First-principles data

At the ωB97X-D3(BJ) level, the gas-phase ligand exchange TaH2Br3 + BH3 → TaH3Br2 + BH2Br shows a Ta-Br distance (reacting bond in the first reactant) of 2.41 Å, a Ta-Br Mayer bond order (reacting bond in the first reactant) of 1.18, a Hirshfeld charge on the Ta in the first reactant of 0.48 e, a B-H distance (reacting bond in the second reactant) of 1.20 Å, a B-H Mayer bond order (reacting bond in the second reactant) of 0.98 and a Hirshfeld charge on the B in the second reactant of 0.18 e. According to ωB97X-D3(BJ), vapor-phase GeH₂ insertion into a bond of TaBr₅ producing Ta(GeH₂Br)Br₄ (remark: the bond is only partly broken in the product) has a Ta-Br distance (broken bond, in the product) of 2.79 Å, a Ta-Br Mayer bond order (broken bond, in the product) of 0.49, a Ta-Ge distance (new bond in the product) of 2.61 Å, a Ta-Ge Mayer bond order (new bond in the product) of 0.85, a Ge-Br distance (new bond in the product) of 2.40 Å and a Ge-Br Mayer bond order (new bond in the product) of 0.75.